Al3Sc [Pm-3m], randomly placed W atoms on Al sites, 2.9 per 100 lattice sites, or 4% of the Al sites / DFT (PBEsol) / ρ 3.53 g/cm^3 / ΔV/V<sub>0</sub> vs. the defect-free crystal with equal site count (uncertainty ≥ 0.5 percentage points) -0.1 %
zinc-blende ZnS, phosphorus substituting for sulfur, net spin 1 μB at charge 0 and 0 μB at charge -1 / HISS (remark: such values missed their lab check) / E<sub>rel</sub> (q = 0, from the q = -1 geometry) 0.51 eV / Huang-Rhys parameter for charge state 0, from the relaxed geometry of charge state -1 23 / effective phonon energy at charge 0, 0/-1 configuration coordinate 20 meV / E<sub>rel</sub> (q = -1, from the q = 0 geometry) 0.69 eV / Huang-Rhys parameter for charge state -1, from the relaxed geometry of charge state 0 22 / effective phonon energy at charge -1, 0/-1 configuration coordinate 30 meV
monoclinic HfO2 [P21/c], Si on Hf's site next to interstitial Cu, charge +2, C1 symmetry, local vibrational mode: the only one, mainly a stretch of O-Si / r2SCAN meta-GGA (remark: its lab check passed, but had no case like this; may lie within the host's longitudinal optical band) / harmonic vibrational frequency 860 cm-1 / harmonic wavenumber for ²⁸Si → ³⁰Si isotopic substitution at the Si atom of the defect 852 cm-1 / harmonic frequency ω with an O atom 1.66 Å away from the defect's Si labeled as ¹⁸O instead of ¹⁶O 831 cm-1
non-crystalline In–Ga–Zn oxide with [In]:[Ga]:[Zn] = 2:3:1, In atom (bonded to 5 O; 3.22 Å from the defect) at interstitial H (charge +1; as a hydroxyl; nearest metals Ga at 2.3 Å, Ga at 2.6 Å, In at 2.6 Å, In at 3.0 Å and Ga at 3.0 Å) / LAK on r²SCAN geometries (remark: such values missed their lab check, which had only other elements; a learned potential made the glass) / ¹¹⁵In NQCC (C_Q) 165 MHz